DFT results

crystal & case & theory & remark & result \\
\hline
gas-phase ion-pair formation e⁻ + AlH2(NHMe) → AlH2⁻ + NHMe⁺ (rearranged) + e⁻ & - & CCSD(T)//ωB97X-D3(BJ) & not checked against measurements & thermochemical threshold energy at 0 K 9.22 eV \\
elementary step cyclo[C(C(CH$_{3}$)$_{2}$)CH(O)CHC(CH$_{2}$)CHCH]* + O* -> cyclo[C(C(CH$_{2}$)(CH$_{3}$))CH(O)CHC(CH$_{2}$)CHCH]* + OH* on the Ru(0001) surface & - & optB88-vdW//rev-vdW-DF2 & the same calculation in rev-vdW-DF2 missed its lab check & activation barrier from the separately adsorbed reactants 1.11 eV \\
AlH$_{3}$F_ads on tungsten (110) & - & rev-vdW-DF2 & this method missed its lab check & formation energy (against Al(s), HF(g) and H2(g)) -4.26 eV \\
amorphous InGaZnO$_{4}$ surface with an OH density of 6.9 nm⁻² & reaction OH* + BuSH → SBu* + H2O (BuSH = butanethiol), 1.16 nm² cell, gas at 10 Pa & transition-state theory on HSE06-D3(BJ)//r²SCAN+rVV10 & r2SCAN+rVV10 missed its lab check on sticking probabilities; one patch of a glass that a learned potential made; the slab has a lower form & Arrhenius activation energy of the reaction from the adsorbed state (250 °C) 0.24 eV; log10 of the rate constant of the reaction from the adsorbed state in s⁻¹ (250 °C) 10.3; log10 of the reaction probability per collision (250 °C) -0.1 \\